crystal; space group; case; theory; remark; surface energy [J/m^2]; experimental value
CoNiSi4; R-3m; (11-20) surface, slab thickness = 5.7 Å; GGA-PBE; doubtful: it includes the strain energy of another functional's geometry; 1.56; -
hcp lithium; -; (0001) surface, slab thickness = 12.7 Å; rSCAN; -; 0.49; -
nickel subsulfide; R32; (0001) surface, slab thickness = 7.0 Å; GGA-PBEsol; -; 1.54; -
B1 silver bromide; -; (001) surface, slab thickness = 14.6 Å; r²SCAN; doubtful: it includes the strain energy of another functional's geometry; 0.22; -
CaMg2Sb2; P-3m1; (10-11) surface, 14.2 Å film; PBE+D3; doubtful: it includes the strain energy of another functional's geometry; 0.91; -
Cl2Ni3P2; C2/m; (010) surface, slab thickness = 4.7 Å; optB88-vdW; doubtful: it includes the strain energy of another functional's geometry; 0.78; -
AsGa2InP2; Cm; (010) surface, slab thickness = 6.0 Å; r²SCAN; -; 0.81; -
tungsten phosphide; I41md; (100) surface, slab thickness = 9.6 Å; GGA-PBEsol; -; 2.53; -
Li3N; P6/mmm; (10-10) surface, 18.8 Å film; GGA-PBE; doubtful: it includes the strain energy of another functional's geometry; 0.47; -
sodium orthovanadate; I-42m; (100) surface, slab thickness = 10.0 Å; DFT-LDA; doubtful: it includes the strain energy of another functional's geometry; 0.88; -
Pb4SnS3Te2; I4mm; (010) surface, 12.5 Å film; r²SCAN; -; 0.07; -
CoGeNiSi; P21; (100) surface, slab thickness = 13.7 Å; DFT-LDA; doubtful: it includes the strain energy of another functional's geometry; 1.34; -
AlAs3Ga2; Cmc21; (010) surface, slab thickness = 3.5 Å; PET-MAD-S 1.6+D3(BJ) (machine-learned potential); -; 0.64; -
hexagonal Na3Sb; P63/mmc; (10-10) surface, 9.2 Å film; GGA-PBEsol; -; 0.66; -
alpha-cristobalite silica; P41212; (100) surface, slab thickness = 7.6 Å; GGA-PBEsol; -; 0.50; SiO2 (amorphous): mean surface energy 0.259 J/m² (296 K, surface in air, HF solution calorimetry)
ordered Cd0.5Zn0.5Se; P3m1; (11-20) surface, slab thickness = 6.2 Å; PET-MAD-S 1.6 (machine-learned potential); -; 0.35; -